crystal & case & functional & remark & Ga 2p core-level binding energy shift relative to the Ga average in the defect-free film [eV] \\
\hline
InGaZnO4 in a low-density amorphous state at 5.24 g/cm³ & Ga atom (neighbours O at 1.88, 1.88 and 1.88 Å; H at 1.67 Å; nearest metal In at 3.07 Å; 1.67 Å from the defect) at an O vacancy holding one H (charge +1; as H on metal; the missing O was bonded to 1 In, 2 Ga and 1 Zn; nearest metals Ga at 2.0 Å, Ga at 2.0 Å, Zn at 2.1 Å, In at 2.4 Å and Zn at 3.7 Å) & LAK ΔSCF on r²SCAN geometries & not checked against measurements; a learned potential made the glass; the structure isn't a minimum in HSE06; without the cell's charged background, about 0.2 eV higher per unit of positive charge & 0.22 \\